Calculated properties

α-SrSiO3 [C2/c], +3.6% biaxial strain in the (001) plane | GW (G0W0@PBEsol) | calculated lowest direct band-gap energy E_dir 6.907 eV
LiNiBr4 [No. 82] | PBEsol (remark: not the ground state) | hole effective mass m_h* harmonically averaged over directions 1.199 m₀ | Hill shear modulus 3.43 GPa | E_Hill 8.91 GPa | elastic stiffness coefficient c11 10.60 GPa | elastic stiffness coefficient c12 3.80 GPa | elastic stiffness coefficient c13 7.06 GPa